Computed values

formula  space group  theory  result  observed
BaPd4As4  I4/m  r²SCAN  mass per unit volume 7.11 g/cc; ΔE vs. competing phases 154 meV/atom; cohesive energy Ec 3.83 eV/atom; density of states at the Fermi level 0.62 per eV per atom  -
palladium bismuth antimonide (PdBiSb)  P2_13  r²SCAN  mass per unit volume 9.86 g/cc; ΔE vs. competing phases 25 meV/atom; cohesive energy Ec 3.24 eV/atom; density of states at the Fermi level 0.35 per eV per atom  -
SbSBr  Pmmn  r2SCAN+D4  mass per unit volume 4.47 g/cc; ΔE vs. competing phases 103 meV/atom  SbSBr (Pnma): density 4.94 g/cm³ (298 K, X-ray)
magnesium aluminum oxide (MgAl4O7)  R-3  r2SCAN+rVV10  mass per unit volume 2.57 g/cc; ΔE vs. competing phases 248 meV/atom; cohesive energy Ec 6.14 eV/atom  MgAl4O7 (spinel, Fd-3m): density 3.63 g/cm³ (synthetic, alumina-rich)
thallium bismuth fluoride (Tl2BiF7)  Cm  r²SCAN  mass per unit volume 7.35 g/cc; ΔE vs. competing phases 13 meV/atom; cohesive energy Ec 3.50 eV/atom  -
MgB2S4  I-4  r²SCAN  mass per unit volume 2.51 g/cc; ΔE vs. competing phases 42 meV/atom; cohesive energy Ec 4.49 eV/atom  -
Pt2Ge  I4/mmm  r²SCAN  mass per unit volume 15.42 g/cc; ΔE vs. competing phases -33 meV/atom; cohesive energy Ec 5.51 eV/atom; density of states at the Fermi level 0.25 per eV per atom  -
Ba-Pb compound Ba2Pb  P6_3/mmc  r²SCAN  mass per unit volume 6.20 g/cc; ΔE vs. competing phases 46 meV/atom; cohesive energy Ec 3.00 eV/atom; density of states at the Fermi level 0.08 per eV per atom  -
rubidium niobium oxide (RbNbO3)  P4mm  r²SCAN  mass per unit volume 4.64 g/cc; ΔE vs. competing phases 19 meV/atom; cohesive energy Ec 5.85 eV/atom  -
GaSiP  P3m1  r²SCAN  mass per unit volume 3.53 g/cc; ΔE vs. competing phases 22 meV/atom; cohesive energy Ec 3.96 eV/atom  -
CsZnPS4  P2_1  r2SCAN+rVV10  mass per unit volume 3.28 g/cc; ΔE vs. competing phases 48 meV/atom; cohesive energy Ec 3.45 eV/atom  -
GaSBr  Pnma  r2SCAN+rVV10  mass per unit volume 3.83 g/cc; ΔE vs. competing phases 29 meV/atom; cohesive energy Ec 3.38 eV/atom  -
tetragonal CsPb2Cl5  -  r2SCAN+rVV10  mass per unit volume 5.08 g/cc; ΔE vs. competing phases -20 meV/atom; cohesive energy Ec 3.40 eV/atom  -
Pt-Au compound PtAu  P4/mmm  r²SCAN  mass per unit volume 19.93 g/cc; ΔE vs. competing phases 77 meV/atom; cohesive energy Ec 4.48 eV/atom; density of states at the Fermi level 0.68 per eV per atom  -
potassium lithium zirconium telluride (K2Li2ZrTe4)  C2/m  r²SCAN  mass per unit volume 4.21 g/cc; ΔE vs. competing phases -3 meV/atom; cohesive energy Ec 3.40 eV/atom  -
Zr6RuSb2  P-6  r²SCAN  mass per unit volume 7.45 g/cc; ΔE vs. competing phases 112 meV/atom; cohesive energy Ec 5.61 eV/atom; density of states at the Fermi level 0.79 per eV per atom  -
Pt-Cu-Ga compound Pt3CuGa8  Pm-3m  r²SCAN  mass per unit volume 9.84 g/cc; ΔE vs. competing phases 6 meV/atom; cohesive energy Ec 4.13 eV/atom; density of states at the Fermi level 0.34 per eV per atom  -
delta-Pd2Al3  -  r²SCAN  mass per unit volume 6.14 g/cc; ΔE vs. competing phases -43 meV/atom; cohesive energy Ec 4.60 eV/atom; density of states at the Fermi level 0.22 per eV per atom  density 6.132 g/cm³ (X-ray)
BiB3SeS5  P2_1/c  r2SCAN+rVV10  mass per unit volume 3.54 g/cc; cohesive energy Ec 4.37 eV/atom  -
gold thallium arsenide (AuTl2As)  Cmcm  r²SCAN  mass per unit volume 10.15 g/cc; ΔE vs. competing phases 20 meV/atom; density of states at the Fermi level 0.18 per eV per atom  -
RbCa(CO3)F  P-6m2  r²SCAN  mass per unit volume 3.24 g/cc; ΔE vs. competing phases 22 meV/atom; cohesive energy Ec 5.43 eV/atom  -
cesium oxide (Cs2O)  Pnnm  r2SCAN+rVV10  mass per unit volume 5.00 g/cc; cohesive energy Ec 2.61 eV/atom  Cs2O (CdI2 type): cohesive energy 173 kcal/mol; Cs2O (R-3m): density 4.65 g/cm³
AlOI  Pca2_1  r2SCAN+rVV10  mass per unit volume 4.17 g/cc; ΔE vs. competing phases 80 meV/atom; cohesive energy Ec 4.80 eV/atom  -
YbGa  Cmcm  r²SCAN  mass per unit volume 8.39 g/cc; ΔE vs. competing phases 25 meV/atom; cohesive energy Ec 3.03 eV/atom; density of states at the Fermi level 1.16 per eV per atom  -
RbK2CuSi4  Ama2  r²SCAN  mass per unit volume 2.38 g/cc; ΔE vs. competing phases 20 meV/atom; cohesive energy Ec 3.22 eV/atom  -
lithium scandium oxide (Li2Sc3O5)  C2/m  r²SCAN  mass per unit volume 3.75 g/cc; ΔE vs. competing phases 27 meV/atom; cohesive energy Ec 6.16 eV/atom; density of states at the Fermi level 0.21 per eV per atom  -
tetragonal ZrOS  -  r2SCAN+rVV10  mass per unit volume 5.64 g/cc; cohesive energy Ec 6.81 eV/atom  ZrOS (cubic, P213): density 4.87 g/cm³
bismuth tin sulfide (Bi2Sn2S5)  P-3m1  r2SCAN+rVV10  mass per unit volume 5.95 g/cc; ΔE vs. competing phases 58 meV/atom; cohesive energy Ec 3.47 eV/atom  -
PbInI3  Cmcm  BEEF-vdW  mass per unit volume 5.21 g/cc  -
Li-Au compound Li3Au  Fm-3m  r2SCAN+rVV10  mass per unit volume 5.99 g/cc; cohesive energy Ec 2.52 eV/atom; density of states at the Fermi level 0.302 per eV per atom  -
Rb2MoO3(SeO3)  Pnma  r²SCAN  mass per unit volume 4.20 g/cc; ΔE vs. competing phases -13 meV/atom; cohesive energy Ec 4.52 eV/atom  -
magnesium carbide (MgC2)  P4_2/mnm  rev-vdW-DF2  mass per unit volume 2.10 g/cc; ΔE vs. competing phases 350 meV/atom  density 2.1 g/cm³ (tetragonal)